Calculated properties

Calculations on a surface Ga atom (bonded to 2 As, and to O of the adsorbate; 0.5 Å below the adsorbate-free surface's top heavy atom) beside reacted H2O2 (split into H2O (on Ga) and O (on As and Ga)) on bare GaAs(110) (coverage 0.74 per nm²) with r2SCAN on r2SCAN+rVV10 geometries (remark: other products may be lower) yield an initial-state Bader charge of Ga (no core hole) of 0.99 e and a net Bader charge of the core-ionized gallium atom, core-hole charge included of 0.99 e.
Calculations on In on Ga's site next to interstitial Ga in beta-Ga2O3 (C2/m) (charge +3, on the Ga site with 4 O at 1.84 to 1.87 Å and the Ga site with 6 O at 1.94 to 2.07 Å) with r2SCAN yield a Bader effective charge of an individual Ga atom at a distance of 2.9 Å from the defect center of 1.93 e, a 2-atom average of the O net atomic charge (Bader) at 3.0 Å from the defect center of -1.29 e, a 2-atom average of the O net atomic charge (Bader) at 3.1 Å from the defect center of -1.30 e, a Bader effective charge of an individual O atom at a distance of 3.7 Å from the defect center of -1.29 e, a Bader effective charge of an individual O atom at a distance of 4.1 Å from the defect center of -1.33 e and a Bader effective charge of an individual O atom at a distance of 4.4 Å from the defect center of -1.28 e.